DFT results

second intermediate in the aqueous cleavage of the Si-C bond of SiF3-CH3 (a cluster model of a low-k organosilicate) by water, 4 further explicit waters, in pure water, associative path; at this point: adduct | ωB97M-V/SMD//B3LYP-D4 | Wiberg bond index of the Si–C bond to the leaving group: 0.78 | IAO atomic charge at the Si centre: 1.90 e | IAO charge on the leaving C: -0.94 e | Si-O Wiberg bond order (new bond): 0.69